Calculations on the (100) Cd1 K1 Sb1 surface (P4/nmm) (7.2 Å thin film) with SevenNet-l3i5 (machine-learned potential) yield a surface formation energy of 0.23 J/m^2.
With PET-OMat-S (machine-learned potential), we obtain for the (100) Ga1 In2 Sb3 surface (I-4m2) (9.2 Å thin film) a surface formation energy of 0.37 J/m^2.
Calculations on the (001) O2 Ti1 surface (Pnma) (13.5 Å thin film) with r²SCAN yield a surface formation energy of 0.86 J/m^2. In the lab, O2 Ti1 (rutile, P42/mnm) shows a mean surface energy of 2.2 J/m² (surface enthalpy).
With GGA-PBE, we obtain for the (100) surface of In2PAs (Pmn21) (4.3 Å film) a surface formation energy of 0.41 J/m^2.
With PET-OMAD-S (machine-learned potential), we obtain for the (110) B3 AlAs surface (14.1 Å thin film) a surface formation energy of 0.79 J/m^2.
With GGA-PBE, we obtain for the (10-10) δ′-NbN surface (10.3 Å thin film) a surface formation energy of 2.23 J/m^2.
Calculations on the (111) surface of YSn3 (Pm-3m) (10.6 Å film) with LDA yield a surface formation energy of 0.59 J/m^2.
With PBE+D3(BJ), we obtain for the (11-20) Lu1 Rb1 Se2 surface (R-3m) (4.2 Å thin film) a surface formation energy of 0.52 J/m^2.